DFT results

brookite TiO2(100) (Pbca, free-standing slab, 6 cation layers), indices based on a 9.2 × 5.4 × 5.1 Å unit cell, +2% in-plane biaxial strain, no adsorbates | r2SCAN+rVV10 (remark: not checked against measurements; these methods wrongly put other TiO2 phases below rutile) | energy relative to the bulk rutile (P42/mnm) phase without strain 369.5 meV per cation | energy of the equally strained crystal that it was cut from relative to the bulk rutile (P42/mnm) phase without strain 7 meV per cation